DFT results

r2SCAN+rVV10 predicts that a film of monoclinic ZrO2(11-1) on RbCl(100) has an ideal work of separation of 0.40 J/m², a shortest film–substrate distance of 2.71 angstrom and a dipole potential step across the interface of 1.06 eV.